Calculated properties

triclinic BiAl₅Ga₅Sb₇As₂ (No. 1) by r²SCAN, on the structure from r²SCAN, of the electrons alone, at long wavelengths → refractive index n (r2SCAN) 3.540, Δn (r2SCAN) 0.032
Zn2BeTe3 (Cc) by r²SCAN, on the structure from HSE06, of the electrons alone, at long wavelengths → refractive index n (r2SCAN) 2.751, Δn (r2SCAN) 0.023